Calculated properties

## Si3N4/Si(001), Si atom (bonded to 1 H at 1.52 Å and 4 N at 1.80 to 1.92 Å; bonded to the added H; 1.5 Å into the amorphous Si3N4 from the interface) at interstitial H (charge -1; 1.1 Å into the amorphous Si3N4 from the interface) in a stack
HSE06 ΔSCF results
remark: atoms' shifts narrowly missed their lab check; one small model of the interface; the frozen core made Si's shifts 12% too large in test molecules
Si 2p binding energy shift with respect to the same atom without the defect: -1.16 eV

## Nb(110) with 4.9 Cl per nm² on its terrace, etch step *NbCl3 + *Cl → NbCl4(g) (the Nb is an adatom, and takes Cl from the terrace), 1.23 nm² cell
RPBE//r2SCAN+rVV10 results
remark: not checked against measurements
kinetic barrier: 0.78 eV
reverse barrier from the adsorbed products: 0.35 eV

## surface reaction CH3C* + O* ⟶ CH2C* + OH* on the Rh(111) slab
RPBE//rev-vdW-DF2 results
remark: not checked against measurements
ΔE_rxn (species adsorbed separately): 0.71 eV

## amorphous In-Ga-Zn-O (In:Ga:Zn = 5:1:3), O atom (neighbours Ga at 1.86 Å (which has 4 O), Zn at 1.90 Å (4 O), Zn at 1.94 Å (4 O)), defect-free, melt-quenched sample 2, broadened by 1 eV, energy scale aligned to the experimental peak of ZnO
LAK with a full core hole on r2SCAN geometries results
remark: not checked against measurements; a learned potential made the glass
O K-edge XANES peak height (absolute cross section, peak 1 of 3): 0.99 Mb
peak absorption cross section at the oxygen K edge (2nd peak out of 3): 0.97 Mb
O K-edge absorption cross section at the 3rd of 3 peaks: 0.41 Mb

## acid-promoted hydrolysis of the Ge–N linkage in Ge(OH)3-NHGe(OH)3, a molecular model of surface-oxidised germanium nitride, by H3O⁺ in the aqueous phase, explicit solvation by 3 further H2O, 1 mol dm⁻³ etchant, by an associative mechanism
ωB97M-V/SMD//B3LYP-D4 results
remark: this method missed its lab check; a lower path may exist
gas-phase electronic term ΔE‡_gas of the Gibbs energy of activation at 25 °C: -63.4 kJ mol⁻¹
continuum solvation contribution to the Gibbs energy of activation at 25 °C: 20.5 kJ mol⁻¹
ΔZPE term of the free-energy barrier ΔG‡ at 25 °C: 16.7 kJ mol⁻¹
ΔH‡_thermal (25 °C, excl. ZPE): -8.9 kJ mol⁻¹
ΔG‡ − ΔH‡ at 25 °C (entropic term, −TΔS‡): 74.0 kJ mol⁻¹

## Ru(chd)(CO)3 adsorbed on Ru/Si-terminated CsCl-type RuSi(110), chd: 1,3-cyclohexadiene
optB88-vdW//rev-vdW-DF2 results
remark: the same calculation in rev-vdW-DF2 missed its lab check on binding energies
adsorption free energy in the harmonic approximation at 200 °C and 10 Pa: 0.60 eV
adsorption free energy in the harmonic approximation at 300 °C and 10 Pa: 0.88 eV
adsorption free energy in the harmonic approximation at 400 °C and 10 Pa: 1.15 eV

## amorphous In-Ga-Zn-O (In:Ga:Zn = 4:2:3), O atom (bonded to 1 In, 1 Ga and 2 Zn; 2.86 Å from the defect) at interstitial H (charge -1; as H on metal; nearest metals In at 2.0 Å, In at 2.0 Å, In at 2.3 Å, Zn at 3.0 Å and Zn at 3.0 Å)
HSE06 on r2SCAN geometries results
remark: such values missed their lab check; a learned potential made the glass; usually not the lowest form at this charge; includes a lasting rearrangement of the glass
C_Q(¹⁷O): 3.02 MHz

## orthorhombic Sr1 Zn5 [Pnma], r2SCAN-optimized geometry with lattice parameters b < c < a
PBEsol + Boltzmann transport with a constant mean free path results
remark: the same calculation in r2SCAN missed its lab check
apparent charge-carrier density from the modulus of the mean Hall constant at 295 K: 2.34 ×10²² cm⁻³
295 K Hall mobility per nm of MFP: 1.42 cm²/(V s)

## amorphous InGaZnO4, Ga atom (bonded to 4 O; 2.37 Å from the defect) at interstitial H (charge +1; as a hydroxyl; nearest metals Ga at 2.4 Å, Ga at 2.6 Å, In at 2.7 Å, In at 2.8 Å and In at 2.8 Å)
HSE06 on r2SCAN geometries results
remark: such values missed their lab check; a learned potential made the glass
⁷¹Ga quadrupole coupling constant (C_Q): -31.8 MHz

## short-circuited metal-insulator-metal stack (metal: Al(111), insulator: wurtzite Al0.67Sc0.33N(0001)), 8 cation planes thick, ordered alloy with zigzag chains of the rarer cation, fcc Al strained to fit the film, abrupt single-domain model, with 1 N added for each outermost cation at its top interface, polarized away from the top interface
RPBE on r2SCAN+rVV10 geometries results
remark: not checked against measurements; an electrode reconstructed
Ez in the film (+z along the out-of-plane polarization): -2.7 MV/cm

## the reaction Ru(C2H5)* → Ru(C2H4)* + H* on Ru(10-15)
optB88-vdW//rev-vdW-DF2 results
remark: the same calculation in rev-vdW-DF2 missed its lab check; the barrier may be too low, as DFT didn't follow the whole path
activation energy from the adsorbed reactant: 0.19 eV

## rutile TiO2 with 2 Al for Ti and 1 O vacancy in 8 formula units, lowest arrangement found, (100) film at +2% biaxial strain, space group P1, the ideal rutile cell's axes
PBEsol on r2SCAN+rVV10 geometries results
remark: not checked against measurements
average oxygen Born charge along a: -2.46 e
mean O BEC along b: -2.59 e
site-averaged BEC of O along c: -2.99 e